Calculated properties

near-interface Si dangling-bond defect backed by one Si and two O in SiO$_{2}$ on Si(111), z = 1.4 Å into amorphous SiO$_{2}$, with z = 0 at interface 1 by hybrid DFT (HSE06) (remark: one site in one model; this method missed its lab check) → A$_{iso}$(29Si) of the atom with the highest spin population, q = 0 -663.7 MHz
an O vacancy near the interface of SiO2 on the polar faces of 4H-SiC, 5.3 Å into the amorphous SiO2 from interface 2, the C face, (000-1), of 4H-SiC against SiO2, at a site bonded to 2 Si by hybrid DFT (HSE06) (remark: one site in one model; this method missed its lab check) → A$_{iso}$(29Si) of the atom with the highest spin population, q = +1 -1155.6 MHz